Computed values

[PET-MAD-S 1.6+D3(BJ) (machine-learned potential)] Mg2SnBr6 in #12 (remark: without LO-TO splitting): highest-frequency Γ mode without LO–TO splitting = 283 cm^-1
[MACE-MPA-0+D3(BJ) (machine-learned potential)] CdInAlO4 in R3m (remark: without LO-TO splitting): highest-frequency Γ mode without LO–TO splitting = 653 cm^-1
[DFT-PBEsol] Mn2PdNi in P4/mmm (remark: without LO-TO splitting): highest-frequency Γ mode without LO–TO splitting = 249 cm^-1
[PBE+D3(BJ)] HfZrSSe3 in Pm (remark: without LO-TO splitting): highest-frequency Γ mode without LO–TO splitting = 299 cm^-1
[r2SCAN+rVV10] PbCdTe2 in #166 (remark: without LO-TO splitting): highest-frequency Γ mode without LO–TO splitting = 117 cm^-1
[MACE-MPA-0 (machine-learned potential)] CoZnTe2 in #160 (remark: without LO-TO splitting): highest-frequency Γ mode without LO–TO splitting = 199 cm^-1
[PET-OMat-S (machine-learned potential)] Hf4ZnSn in #12 (remark: without LO-TO splitting): highest-frequency Γ mode without LO–TO splitting = 165 cm^-1
[PET-OMAD-S (machine-learned potential)] VTiTaC3 in #107 (remark: without LO-TO splitting): highest-frequency Γ mode without LO–TO splitting = 741 cm^-1